* amorphous multicomponent oxide with In, Ga and Zn cations in a mole ratio of 4:1:1, In atom (bonded to 5 O; 3.93 Å from the defect) at an O vacancy (charge +2; the missing O was bonded to 4 In; nearest metals In at 2.0 Å, In at 2.6 Å, In at 2.6 Å, In at 2.7 Å and In at 3.6 Å): LAK on r2SCAN geometries (remark: such values missed their lab check, which had only other elements; a learned potential made the glass; includes a lasting rearrangement of the glass) quadrupole coupling C_Q of ¹¹⁵In 337 MHz
* Ta at the Σ9 (221)[1-10] symmetric tilt grain boundary in fcc Ir, 1.13 solute atoms per nm²: GGA-PBEsol (remark: the same calculation in r2SCAN missed its lab check) segregation energy from its most stable site in bulk Ir (negative if bound) (most stable site) -0.26 eV
* intermediate species in Si–O bond rupture via F⁻ attack on Si(OSiH₃)(OH)₂-OSiH₃ (a molecular model of SiO₂) in aqueous medium, 6 further explicit waters, etchant at 1 mol/L, associative path; at this point: adduct: B3LYP-D4/C-PCM Si-O distance (bond to the leaving group) 1.777 Å, Si-F distance (new bond) 1.726 Å, angle between the new bond and the bond to the leaving group 178 degrees
* HfZrO4 (Pc), Al on Zr's site next to interstitial H, net spin 0 μB at charge 0 and 1 μB at charge -1: r²SCAN (remark: one charge is never the lowest (negative U); one charge would lose its carrier to a band; from an extrapolated curve; such values missed their lab check) relaxation energy (charge -1, from the geometry of charge 0) 0.84 eV, Huang Rhys factor (charge -1, from the geometry of charge 0) 22
* the aqueous cleavage of the Hf-O bond of Hf(OH)3-OHf(OH)3 (a cluster model of HfO2) by HF, 4 further explicit waters, etchant at 1 mol/L, a path on which the metal first binds the new group: PBE0-D3(BJ)/SMD//B3LYP-D4 (remark: this method missed its lab check; the metal has fewer neighbors than in many solids, so may react far more easily than its film; the metal may hold too few waters; ωB97M-V's barriers on metals are below measured ones; forms with a further bridge, which can be much lower, were left out) Gibbs energy barrier at 25 °C (largest rise from the reactants or any minimum reached first) 48.4 kJ/mol, log10 of the Eyring rate per bond in s⁻¹ (25 °C, 1 mol/L of etchant) 4.3
* short-circuited TaN(111)/Pca2_1-Hf₀.₅Zr₀.₅O₂(001)/TaN(111) heterostructure with each electrode terminated by its Ta plane, 8 cation planes thick, ordered alloy, rock-salt TaN strained to fit the film, abrupt single-domain model, polarization counted from cubic fluorite, with 1/2 O added and 1/2 H added for each outermost cation at its top interface, polarized away from the top interface: PBEsol on r2SCAN+rVV10 geometries (remark: not checked against measurements; an electrode reconstructed; a band edge may be pinned at the Fermi level) out-of-plane electric field in the film (negative if it opposes the polarization) 7.6 MV/cm
* amorphous In-Ga-O with In:Ga = 3:1, mean spectrum of 8 random O atoms, defect-free, quenched sample 7, 1 eV broadening, energy scale calibrated to ZnO's measured peak: LAK with a full core hole on r2SCAN geometries (remark: such values missed their lab check; a learned potential made the glass) onset of the O K-edge absorption (where the cross-section reaches 0.25 Mb) 531.90 eV, centroid of the O K-edge absorption (over 528 to 548 eV) 538.39 eV, peak energy of the O K-edge absorption (1st of 2 peaks) 534.0 eV, peak energy of the O K-edge absorption (2nd of 2 peaks) 538.8 eV
* Pca2₁ HfO₂ with 3.12% Al on cation sites and 1.56% H on anion sites, stress-free, one quasi-random Hf31AlO63H cell, single domain, axis 1 the long one and 3 along the polarization as counted from fluorite: r²SCAN (remark: not checked against measurements) elastic constant C44 96 GPa, elastic constant C55 86 GPa, elastic constant C66 131 GPa
* Si,Sn-codoped polar orthorhombic HfO₂ (Pca2₁) with 3.12% Si and 3.12% Sn on the cation sites, stress-free, one quasi-random Hf30SiSnO64 cell, uniform polarization reversal with oxygen crossing the cation planes, through Pbcm: HSE06 on r2SCAN+rVV10 geometries (remark: not checked against measurements) switching barrier 209.0 meV per formula unit
* polar orthorhombic (Pca21) ZrO2 with uncompensated vacancies on 1.56% of the O sites, (001) film at +2% biaxial strain, Zr32O63 cell, uniform polarization reversal with oxygen crossing the cation planes, through Pbcm: HSE06 on r2SCAN+rVV10 geometries calculated band gap (at the transition state) 2.33 eV
* the reaction Si3H8* → SiH3SiH2* + SiH3* on Si-terminated C54-TiSi2(111) precovered with 5.9 I per nm², 1.36 nm² cell: harmonic transition-state theory on r2SCAN+rVV10//rev-vdW-DF2 (remark: the same calculation in rev-vdW-DF2 missed its lab check on clean surfaces' barriers; the layer has a lower arrangement that the search missed; the layer rearranges into a higher form than its reference, and a lower one may exist) log10 of the reaction probability per collision from the gas (300 °C, if the layer doesn't block it) -13.2
* reaction Rh(C2H4)2(Cp)* + O* → Rh(cyclo[CCHCHCHCH])(C2H4)2* + OH* on Rh(211) precovered with 7.9 O per nm², 1.78 nm² cell: rev-vdW-DF2 (remark: the layer rearranges into a higher form than its reference, and a lower one may exist) C-H distance in the transition state (breaking bond) 1.68 Å, H-O distance in the transition state (forming bond) 1.05 Å, magnitude of the transition state's imaginary frequency (rigid slab) 196 cm-1, net Bader charge on the adsorbate in the transition state -0.34 e, zero-point correction to the forward barrier -0.12 eV